Computed values

r2SCAN+rVV10 predicts that the La-Co-Sn compound La6CoSn2 [P-62m] (+0.75% (0001) biaxial strain) has a volume per atom of 30.5 A^3/atom.